{"formula": "diamond cubic silicon", "sg": "Fd3̄m, #227", "case": "Au–C complex (Au_Si–C_Si), charge 0, spin 1/2, about Cs symmetry, nucleus: Si with 3 Si at 2.34 to 2.40 Å and 1 Au at 2.47 Å, 3.75 Å from the atom with the most spin, mean of 2 alike", "xc": "DD-PBE0 on HSE06 geometries", "remark": "the isotropic part lacks core polarization", "isotropic ²⁹Si hyperfine coupling a [MHz]": -27.3, "axial ²⁹Si hyperfine coupling b (A∥ = a + 2b) [MHz]": -6.60}
{"formula": "4H-silicon carbide", "case": "Si–vacancy complex (Si_C–v_C), 4H polytype, charge +1, spin 1/2, on the quasi-cubic site of C and the quasi-cubic site of C, about C1 symmetry, nucleus: Si with 3 C at 1.84 to 1.88 Å, with the most spin", "xc": "PBEsol on HSE06 geometries", "remark": "the isotropic part lacks core polarization", "isotropic ²⁹Si hyperfine coupling a [MHz]": -118, "axial ²⁹Si hyperfine coupling b (A∥ = a + 2b) [MHz]": -21.7}
{"formula": "alpha-quartz silicon dioxide", "sg": "P3₂21, #154", "case": "B substitutional on Si (B_Si), charge 0, spin 1/2, about C1 symmetry, nucleus: Si with 4 O at 1.60 to 1.66 Å, 1.66 Å from the atom with the most spin", "xc": "PBEsol on HSE06 geometries", "remark": "the isotropic part lacks core polarization", "isotropic ²⁹Si hyperfine coupling a [MHz]": 38.5, "axial ²⁹Si hyperfine coupling b (A∥ = a + 2b) [MHz]": -0.87}
{"formula": "beta-silicon nitride", "case": "missing N atom (v_N), charge +2, spin 1/2, on the N site with 3 Si at a mean 1.73 Å, about Cs symmetry, nucleus: Si with 3 N at 1.68 Å, 3.5 Å from the atom with the most spin", "xc": "r2SCAN on HSE06 geometries", "remark": "this charge is never the stable one; the isotropic part lacks core polarization", "isotropic ²⁹Si hyperfine coupling a [MHz]": -95.1, "axial ²⁹Si hyperfine coupling b (A∥ = a + 2b) [MHz]": -12.9}